VSn₃O₈ [Immm]
functional: HSEsol
remark: doubtful: the cell and its end members may not have kept one structure
enthalpy of mixing ΔH_mix from the P42/mnm end members SnO₂ and VO₂: 11.82 meV/atom

V₃SnO₈ [Immm]
functional: DFT-HSE06
remark: doubtful: the cell and its end members may not have kept one structure
enthalpy of mixing ΔH_mix from the P42/mnm end members SnO₂ and VO₂: -17.59 meV/atom